## LaGa$_{6}$Al (#123), substitutional Sn on the Ga site (SnGa) (next to 2 Al and 3 Ga), 1 in 24
DFT-PBEsol results
substitution energy: 0.49 eV

## Mg3BN3 (P63/mmc), Pd substituting for Mg (3-fold site), 1 in 24
DFT-PBEsol results
remark: doubtful
substitution energy: 3.63 eV

## Pt$_{3}$Se$_{4}$Te$_{2}$ (#146), substitutional S on the Te site (STe) (site 2 of 2), 1 in 8
rev-vdW-DF2 results
substitution energy: -0.04 eV

## NiAs-type TiSe (#194), substitutional In on the Ti site (InTi), 1 in 18
DFT-HSE06 results
substitution energy: 3.35 eV

## D03 Fe$_{3}$Ga, substitutional Pb on the Ga site (PbGa), 1 in 8
DFT-PBEsol results
substitution energy: 2.42 eV

## NaBrF$_{2}$ (#194), substitutional Te on the Br site (TeBr), 1 in 8
DFT-r2SCAN results
remark: doubtful: the cell's symmetry or starting geometry may have kept it from a lower structure
substitution energy: 0.27 eV

## CaSc$_{2}$Pt$_{3}$ (#123), substitutional Ag on the Pt site (AgPt) (14-fold site), 1 in 12
DFT-HSE06 results
remark: doubtful
substitution energy: 1.93 eV

## In$_{4}$Ga$_{3}$P$_{6}$As (#160), substitutional B on the Ga site (BGa) (site 1 of 3), 1 in 9
DFT-r2SCAN results
substitution energy: 2.17 eV

## Al (I4/mmm), Pb substituting for Al, 1 in 36
DFT-PBEsol results
substitution energy: 1.34 eV

## CrMnAl (#107), substitutional Nb on the Cr site (NbCr), 1 in 9
DFT-r2SCAN results
substitution energy: 0.35 eV

## Ge$_{3}$Zr$_{2}$TiO$_{9}$ (#143), substitutional B on the Ge site (BGe) (site 2 of 3), 1 in 9
DFT-HSE06 results
substitution energy: 0.59 eV

## body-centered cubic V, Gd substitutional (Gd$_{\mathrm{V}}$), 1 in 32
DFT-r2SCAN results
remark: doubtful: the cells may be in different spin or electronic states, so their differences needn't come from the stated change
substitution energy: 2.08 eV

## Zr$_{5}$Ge$_{3}$O (#162), substitutional Pb on the Zr site (PbZr) (8-fold site), 1 in 30
MS1 results
remark: doubtful: it includes the strain energy of another functional's geometry
substitution energy: 3.56 eV

## Ti$_{4}$VC$_{2}$N$_{3}$ (#160), substitutional S on the N site (S$_{\mathrm{N}}$) (site 3 of 3), 1 in 12
DFT (LDA) results
remark: doubtful: it includes the strain energy of another functional's geometry
substitution energy: 2.17 eV

## Mg$_{10}$LaPd$_{2}$ (#69), substitutional Ca on the La site (CaLa), 1 in 4
MACE-MPA-0 (machine-learned potential) results
substitution energy: 0.31 eV

## Hf$_{5}$C$_{3}$Sn$_{2}$ (#12), substitutional P on the C site (PC) (site 2 of 2), 1 in 9
r²SCAN+D3(BJ)+SOC results
remark: doubtful: it includes the strain energy of another functional's geometry
substitution energy: 0.68 eV

## Cu$_{2}$AlBSe$_{4}$ (#82), substitutional Ge on the B site (GeB), 1 in 4
r²SCAN+rVV10 results
substitution energy: 0.78 eV

## Co7Si (Fm-3m), Al substituting for Si, 1 in 4
DFT-HSE06 results
remark: doubtful: it includes the strain energy of another functional's geometry
substitution energy: -0.01 eV

## Cd$_{7}$STe$_{6}$ (#160), substitutional Al on the Cd site (AlCd) (site 5 of 7), 1 in 21
r²SCAN+D3(BJ)-ATM results
substitution energy: 0.57 eV

## Ti$_{2}$Pd$_{2}$InSb (#43), substitutional Sn on the In site (SnIn), 1 in 4
DFT-HSE06 results
remark: doubtful: it includes the strain energy of another functional's geometry
substitution energy: -0.14 eV

## SrCu$_{2}$Si$_{2}$ (#139), substitutional Pt on the Cu site (PtCu), 1 in 10
DFT-PBEsol results
substitution energy: -1.34 eV

## MoAl$_{4}$ (#8), substitutional Sn on the Al site (SnAl) (site 6 of 7), 1 in 24
DFT-r2SCAN results
substitution energy: 0.77 eV

## Al6AsSb5 (C2), Sn substituting for Sb (site 2 of 3), 1 in 20
DFT-HSE06 results
remark: doubtful: it includes the strain energy of another functional's geometry
substitution energy: 1.66 eV

## orthorhombic MgSiN$_{2}$, substitutional Ge on the N site (GeN) (site 2 of 2), 1 in 16
DFT-r2SCAN results
substitution energy: 7.06 eV